In experiments on AgSbTe2 (Fm-3m), the density is 7.12 g/cm³ (composition may be Ag19Sb29Te52) and the bulk modulus is 45 GPa. rhombohedral AgSbTe₂ was studied in r²SCAN+rVV10, where its G-modulus equals 21.1 GPa, its Young's modulus of elasticity equals 56.5 GPa, its Poisson's ratio (μ) equals 0.34, its density equals 7.24 g cm⁻³, its bulk modulus equals 57.3 GPa and its universal elastic anisotropy (AU) equals 0.74.

Within DFT (r2SCAN), chalcopyrite GaAlN₂ is found to have a G-modulus of 122 GPa, a Young's modulus of elasticity of 304 GPa, a Poisson's ratio (μ) of 0.25, a density of 4.75 g cm⁻³, a bulk modulus of 203 GPa and a universal elastic anisotropy (AU) of 1.1.

Ba₄PdI₄ [#12] was studied in r²SCAN+rVV10, where its G-modulus equals 5.9 GPa, its Young's modulus of elasticity equals 15.5 GPa, its Poisson's ratio (μ) equals 0.31, its density equals 4.79 g cm⁻³, its bulk modulus equals 12.8 GPa and its universal elastic anisotropy (AU) equals 5.0.

Within DFT (r2SCAN), W₂Al₅ [#127] is found to have a G-modulus of 88.9 GPa, a Young's modulus of elasticity of 224 GPa, a Poisson's ratio (μ) of 0.26, a density of 7.36 g cm⁻³, a bulk modulus of 153 GPa and a universal elastic anisotropy (AU) of 0.67.

Within DFT (r2SCAN), Ba₂ZnSn₂ [#12] is found to have a G-modulus of 23.1 GPa, a Young's modulus of elasticity of 56.6 GPa, a Poisson's ratio (μ) of 0.22, a density of 5.76 g cm⁻³, a bulk modulus of 34.2 GPa and a universal elastic anisotropy (AU) of 0.26.

Within DFT (r2SCAN), Sc₂RhAl₈ [#123] is found to have a G-modulus of 75.1 GPa, a Young's modulus of elasticity of 181 GPa, a Poisson's ratio (μ) of 0.21, a density of 3.64 g cm⁻³, a bulk modulus of 103 GPa and a universal elastic anisotropy (AU) of 0.06.

Sr₂RhIrN₂ [#47] was studied in DFT (r2SCAN), where its G-modulus equals 53.9 GPa, its Young's modulus of elasticity equals 140 GPa, its Poisson's ratio (μ) equals 0.29, its density equals 7.45 g cm⁻³, its bulk modulus equals 99.6 GPa and its universal elastic anisotropy (AU) equals 3.0.

Within DFT (r2SCAN), Mg₄In₄Ga [#139] is found to have a G-modulus of 13.8 GPa, a Young's modulus of elasticity of 37.8 GPa, a Poisson's ratio (μ) of 0.37, a density of 5.11 g cm⁻³, a bulk modulus of 46.8 GPa and a universal elastic anisotropy (AU) of 0.22.